{"formula": "CdI2-type VI2", "case": "uniaxial strain ∥ [1-100]: +1.5%", "xc": "DFT-LDA", "atomic volume [Å^3/atom]": 30.0}
{"formula": "ZnPtAl5", "sg": "P4/mmm", "case": "lattice parameters set to MgPtAl5 values", "xc": "HISS", "remark": "doubtful: the k-mesh, or the interpolation on it, may be too coarse", "electronic density of states near the Fermi level (within about 0.2 eV) [states/eV per atom]": 0.393}